Compound, Space group, System, Theory, Result
Si2GeSn, P-4m2, -1.6% strain applied along the [110] axis, PBE, atomic volume 24.7 Å³ per atom
zinc-blende gallium nitride, F-43m, -, LDA, energy relative to wurtzite 5.52 meV/atom